First-principles data

Formula & Space group & System & Functional & Remark & Result \\
\hline
Mg$_2$Sc$_2$AlGaO$_8$ & Pm, No. 6 & - & rSCAN & doubtful & hole effective mass (harmonic mean over directions) 2.165 mₑ \\
K$_2$Li$_8$TaNbO$_{10}$ & P1, No. 1 & - & LDA & - & hole effective mass (harmonic mean over directions) 2.158 mₑ; enthalpy of mixing ΔH$_{mix}$ from the P$\bar{1}$ end members KLi$_4$NbO$_5$ and KLi$_4$TaO$_5$ -0.075 meV atom⁻¹ \\
GeAsSe & Pnna, No. 52 & 2D slab, layer count 1 & PBEsol+D3(BJ) & doubtful & hole effective mass (harmonic mean over directions) 2.137 mₑ \\
Lu$_3$AlO$_6$ & R$\bar{3}$, No. 148 & - & PBE & - & hole effective mass (harmonic mean over directions) 2.042 mₑ \\
TiSiO$_4$ & Cmmm, No. 65 & - & PBE & - & hole effective mass (harmonic mean over directions) 1.911 mₑ; modulus of rigidity (Hill average) 144.0 GPa; polycrystalline Young's modulus (Hill) 358.7 GPa \\
Sc$_3$AlIn$_2$N$_6$ & C2/m, No. 12 & - & PBE & - & hole effective mass (harmonic mean over directions) 0.314 mₑ \\
CdCl$_2$ & R$\bar{3}$m, No. 166 & 2D slab, layer count 1 & r²SCAN & - & hole effective mass (harmonic mean over directions) 1.083 mₑ \\
ordered WS$_{0.5}$Se$_{1.5}$ & P2/m, No. 10 & 2D slab, layer count 1 & PBE+D3(BJ) & - & hole effective mass (harmonic mean over directions) 0.454 mₑ \\
matlockite-type BaFCl & P4/nmm & - & PBE & doubtful & hole effective mass (harmonic mean over directions) 1.679 mₑ \\
Al$_2$InGaO$_6$ & R3, No. 146 & - & PBEsol & - & hole effective mass (harmonic mean over directions) 1.633 mₑ; modulus of rigidity (Hill average) 108.9 GPa; polycrystalline Young's modulus (Hill) 277.7 GPa; C11 394.9 GPa; C12 162.6 GPa; C13 109.3 GPa \\
Y$_2$ScInN$_4$ & I$\bar{4}$m2, No. 119 & - & PBE & - & hole effective mass (harmonic mean over directions) 0.423 mₑ \\
NaAg3Ge2S6 & P1 & - & r²SCAN & doubtful & hole effective mass (harmonic mean over directions) 3.146 mₑ \\
In$_2$ScGaAl$_4$O$_{12}$ & P1, No. 1 & - & r²SCAN & doubtful: two programs disagree under PBEsol & hole effective mass (harmonic mean over directions) 5.746 mₑ \\
NaLiTa$_2$O$_6$ & R3, No. 146 & - & r²SCAN & - & hole effective mass (harmonic mean over directions) 2.453 mₑ \\
otavite (CdCO$_3$) & - & - & PBEsol & - & hole effective mass (harmonic mean over directions) 1.642 mₑ \\
Li$_2$PtH$_4$ & I4/mmm, No. 139 & - & PBE & doubtful & hole effective mass (harmonic mean over directions) 1.264 mₑ \\
As1 Br4 Cl1 Mg4 & P-6 & - & PBEsol & - & hole effective mass (harmonic mean over directions) 1.851 mₑ; modulus of rigidity (Hill average) 10.01 GPa; polycrystalline Young's modulus (Hill) 27.08 GPa; highest Γ-point phonon frequency of the simulation cell 304.5 cm⁻¹; enthalpy of mixing ΔH$_{mix}$ from the P$\bar{6}$2m end members Mg$_4$AsCl$_5$ and Mg$_4$AsBr$_5$ -2.242 meV atom⁻¹; Poisson's ratio (Hill) 0.352 \\
In$_3$Se$_2$S & Cm, No. 8 & - & PBE+D3(BJ) & - & hole effective mass (harmonic mean over directions) 0.152 mₑ \\
Bi1 Ge1 Sb1 Te4 & Cm & - & r²SCAN & - & hole effective mass (harmonic mean over directions) 0.373 mₑ \\
CdZn$_5$Te$_3$Se$_3$ & Cm, No. 8 & - & GLLB-SC & - & hole effective mass (harmonic mean over directions) 0.283 mₑ \\
Y$_4$CaCdSe$_8$ & F$\bar{4}$3m, No. 216 & - & r²SCAN & - & hole effective mass (harmonic mean over directions) 0.571 mₑ \\
HfCl$_4$ & P2/c, No. 13 & - & r²SCAN+D3(BJ) & doubtful & hole effective mass (harmonic mean over directions) 1.719 mₑ \\
Al$_7$InN$_4$P$_4$ & Cm, No. 8 & - & PBE & doubtful & hole effective mass (harmonic mean over directions) 0.446 mₑ \\
2H-WSSe & - & 2D slab, 3L & LDA & - & hole effective mass (harmonic mean over directions) 0.982 mₑ \\